DFT results

Within r2SCAN+rVV10 shifted to the HSE06 gap, orthorhombic GeS<sub>2</sub> is found to have a static refractive index n(0) of 2.26, an ε<sub>inf</sub> of 5.11, a n(589 nm) of 2.36, a zero-frequency electronic birefringence Δn(0) of 0.052, a birefringence at 589 nm of 0.064 and an Abbe no. of 17. In experiments on it, the refractive index is 2.3 (orthorhombic, single crystal, greatest principal value, yellow light).
Within r2SCAN+rVV10 shifted to the HSE06 gap, KNbOCl4 (C2) is found to have a static refractive index n(0) of 1.94, an ε<sub>inf</sub> of 3.78, a n(589 nm) of 2.02, a zero-frequency electronic birefringence Δn(0) of 0.103, a birefringence at 589 nm of 0.139 and an Abbe no. of 16.
Within r2SCAN+U shifted to the HSE06 gap, KLiUBr<sub>6</sub> (#163) is found to have a static refractive index n(0) of 1.75, an ε<sub>inf</sub> of 3.05, a n(589 nm) of 1.79, a zero-frequency electronic birefringence Δn(0) of 0.019, a birefringence at 589 nm of 0.023 and an Abbe no. of 25.
AgMgVCl<sub>6</sub> (#163) was studied in r2SCAN+U shifted to the HSE06 gap, where its static refractive index n(0) equals 1.89, its ε<sub>inf</sub> equals 3.56, its n(589 nm) equals 1.94, its zero-frequency electronic birefringence Δn(0) equals 0.007, its birefringence at 589 nm equals 0.003 and its direct-transition absorption onset at α = 1 × 10⁴ cm⁻¹ equals 2.73 eV.
Li<sub>2</sub>AgCuBr<sub>4</sub> (#31) was studied in r2SCAN+rVV10 shifted to the HSE06 gap, where its static refractive index n(0) equals 1.83, its ε<sub>inf</sub> equals 3.34, its n(589 nm) equals 1.87, its zero-frequency electronic birefringence Δn(0) equals 0.013, its birefringence at 589 nm equals 0.016 and its Abbe no. equals 27.
Within r2SCAN+rVV10 shifted to the HSE06 gap, CaMgPBr (#166) is found to have a static refractive index n(0) of 2.24, an ε<sub>inf</sub> of 5.03, a n(589 nm) of 2.37, a zero-frequency electronic birefringence Δn(0) of 0.025, a birefringence at 589 nm of 0.043 and an Abbe no. of 13.
Within r2SCAN+rVV10 shifted to the HSE06 gap, La<sub>6</sub>RuBr<sub>10</sub> (#2) is found to have a static refractive index n(0) of 2.76, an ε<sub>inf</sub> of 7.61, a n(589 nm) of 2.29, a zero-frequency electronic birefringence Δn(0) of 0.257, a birefringence at 589 nm of 0.673 and a direct-transition absorption onset at α = 1 × 10⁴ cm⁻¹ of 0.82 eV.
Within r2SCAN+rVV10 shifted to the HSE06 gap, RbSrPuCl<sub>6</sub> (#163) is found to have a static refractive index n(0) of 1.58, an ε<sub>inf</sub> of 2.49, a n(589 nm) of 1.59, a zero-frequency electronic birefringence Δn(0) of 0.026, a birefringence at 589 nm of 0.027 and an Abbe no. of 55.
Within r2SCAN+rVV10 shifted to the HSE06 gap, O (#136) is found to have a static refractive index n(0) of 1.47, an ε<sub>inf</sub> of 2.15, a n(589 nm) of 1.49, a zero-frequency electronic birefringence Δn(0) of 0.052, a birefringence at 589 nm of 0.032 and an Abbe no. of 27. In the lab, O2 (solid) shows a refractive index of 1.25 (4 K).
TlPuBr<sub>6</sub> (#148) was studied in r2SCAN+rVV10 shifted to the HSE06 gap, where its static refractive index n(0) equals 2.39, its ε<sub>inf</sub> equals 5.71, its n(589 nm) equals 2.38, its zero-frequency electronic birefringence Δn(0) equals 0.114, its birefringence at 589 nm equals 0.412 and its direct-transition absorption onset at α = 1 × 10⁴ cm⁻¹ equals 1.48 eV.
KLiSrCl<sub>4</sub> (#11) was studied in r2SCAN+rVV10 shifted to the HSE06 gap, where its static refractive index n(0) equals 1.64, its ε<sub>inf</sub> equals 2.69, its n(589 nm) equals 1.66, its zero-frequency electronic birefringence Δn(0) equals 0.018, its birefringence at 589 nm equals 0.018 and its Abbe no. equals 49.
YNbO<sub>4</sub> (#12) was studied in r2SCAN shifted to the HSE06 gap, where its static refractive index n(0) equals 1.96, its ε<sub>inf</sub> equals 3.84, its n(589 nm) equals 2.00, its zero-frequency electronic birefringence Δn(0) equals 0.070, its birefringence at 589 nm equals 0.086 and its Abbe no. equals 31.
AuTaF<sub>6</sub> (#148) was studied in r2SCAN shifted to the HSE06 gap, where its static refractive index n(0) equals 1.61, its ε<sub>inf</sub> equals 2.58, its n(589 nm) equals 1.63, its zero-frequency electronic birefringence Δn(0) equals 0.040, its birefringence at 589 nm equals 0.048 and its Abbe no. equals 34.
Ba<sub>2</sub>HfP<sub>2</sub>N<sub>6</sub> (#166) was studied in r2SCAN shifted to the HSE06 gap, where its static refractive index n(0) equals 2.29, its ε<sub>inf</sub> equals 5.25, its n(589 nm) equals 2.38, its zero-frequency electronic birefringence Δn(0) equals 0.275, its birefringence at 589 nm equals 0.320 and its direct-transition absorption onset at α = 1 × 10⁴ cm⁻¹ equals 3.87 eV.
Within r2SCAN+rVV10 shifted to the HSE06 gap, LiBeBr<sub>3</sub> (#11) is found to have a static refractive index n(0) of 1.81, an ε<sub>inf</sub> of 3.27, a n(589 nm) of 1.84, a zero-frequency electronic birefringence Δn(0) of 0.023, a birefringence at 589 nm of 0.025 and an Abbe no. of 40.
CsLiUP2S8 (R-3c) was studied in r2SCAN+rVV10 shifted to the HSE06 gap, where its static refractive index n(0) equals 2.15, its ε<sub>inf</sub> equals 4.61, its n(589 nm) equals 2.23, its zero-frequency electronic birefringence Δn(0) equals 0.057, its birefringence at 589 nm equals 0.071 and its direct-transition absorption onset at α = 1 × 10⁴ cm⁻¹ equals 2.88 eV.
TlSrScCl<sub>6</sub> (#163) was studied in r2SCAN+rVV10 shifted to the HSE06 gap, where its static refractive index n(0) equals 1.77, its ε<sub>inf</sub> equals 3.12, its n(589 nm) equals 1.81, its zero-frequency electronic birefringence Δn(0) equals 0.019, its birefringence at 589 nm equals 0.019 and its Abbe no. equals 29.
Within r2SCAN+rVV10 shifted to the HSE06 gap, CsH<sub>2</sub>Br<sub>3</sub> (#15) is found to have a static refractive index n(0) of 1.77, an ε<sub>inf</sub> of 3.14, a n(589 nm) of 1.81, a zero-frequency electronic birefringence Δn(0) of 0.220, a birefringence at 589 nm of 0.241 and an Abbe no. of 33.
Within r2SCAN+rVV10 shifted to the HSE06 gap, C4H8N2O2 (Pbca) is found to have a static refractive index n(0) of 1.63, an ε<sub>inf</sub> of 2.64, a n(589 nm) of 1.64, a zero-frequency electronic birefringence Δn(0) of 0.252, a birefringence at 589 nm of 0.273 and an Abbe no. of 47.
Within r2SCAN+rVV10 shifted to the HSE06 gap, Pb3O2(TeO3) (Cmc21) is found to have a static refractive index n(0) of 2.26, an ε<sub>inf</sub> of 5.12, a n(589 nm) of 2.37, a zero-frequency electronic birefringence Δn(0) of 0.053, a birefringence at 589 nm of 0.061 and an Abbe no. of 15.
Within r2SCAN+U shifted to the HSE06 gap, NaUO<sub>2</sub>(CO<sub>3</sub>) (#31) is found to have a static refractive index n(0) of 1.68, an ε<sub>inf</sub> of 2.82, a n(589 nm) of 1.70, a zero-frequency electronic birefringence Δn(0) of 0.131, a birefringence at 589 nm of 0.134 and an Abbe no. of 54.
Ag3PuCl6 (R-3) was studied in r2SCAN+rVV10 shifted to the HSE06 gap, where its static refractive index n(0) equals 1.85, its ε<sub>inf</sub> equals 3.42, its n(589 nm) equals 1.88, its zero-frequency electronic birefringence Δn(0) equals 0.032, its birefringence at 589 nm equals 0.037 and its Abbe no. equals 38.
Within r2SCAN+rVV10 shifted to the HSE06 gap, AgCd<sub>2</sub>GaSe<sub>4</sub> (#121) is found to have a static refractive index n(0) of 2.57, an ε<sub>inf</sub> of 6.62, a n(589 nm) of 2.80, a zero-frequency electronic birefringence Δn(0) of 0.025, a birefringence at 589 nm of 0.094 and a direct-transition absorption onset at α = 1 × 10⁴ cm⁻¹ of 1.56 eV.
Within r2SCAN shifted to the HSE06 gap, Ca<sub>2</sub>MgS<sub>3</sub> (#164) is found to have a static refractive index n(0) of 2.16, an ε<sub>inf</sub> of 4.67, a n(589 nm) of 2.24, a zero-frequency electronic birefringence Δn(0) of 0.003, a birefringence at 589 nm of 0.004 and an Abbe no. of 22.